Simulation summary

r²SCAN+rVV10 predicts that copper magnesium chloride (CuMg₃Cl₈) in C2/m has an electron effective mass me* along the b direction of 48 m_e.

r²SCAN + spin-orbit coupling gives cesium sodium titanium fluoride (CsNaTiF₆) in Pbcm a magnitude of the valence-band spin splitting of 0.00 meV, a valence-band spin-splitting coefficient α of 0.00 eV Å, a conduction-band spin splitting of 0.00 meV and a CB spin-splitting coefficient α of 0.00 eV Å.